Simulation summary

* BaAgIn6 [P4/mmm, tetragonal], (111) facet: r2SCAN work function 3.80 eV
* Mn2Pd4InSb [R-3m, rhombohedral], (11-20) facet: r2SCAN work function 4.42 eV
* HfZr5Si4 [P4/m, tetragonal], (121) facet: r2SCAN work function 3.72 eV
* Tm4Bi3Te [Cmmm, orthorhombic], (201) facet: r²SCAN+rVV10 work function 3.52 eV
* Zr5AlSn2 [I4/mcm, tetragonal], (210) facet: PBEsol work function 3.99 eV
* ScNi [Pm-3m, cubic], (110) facet, NM calculation: PBEsol work function 3.59 eV
* BiSc3Te2 [R-3m], (01-12) surface: r²SCAN+rVV10 work function 3.85 eV
* LaSnO [P4/nmm], (100) surface: r²SCAN+rVV10 work function 2.57 eV
* Mg2Pd3Au [Cmmm, orthorhombic], (131) facet: r2SCAN work function 4.43 eV
* Ca3Al4Si6 [P-3m1, trigonal], (10-13) facet: r2SCAN work function 3.71 eV
* Ba2YCu2CoO7 [Pmmm, orthorhombic], (103) facet: r2SCAN work function 4.16 eV
* Zr5Ge4 [P41212, tetragonal], (210) facet: r2SCAN work function 3.80 eV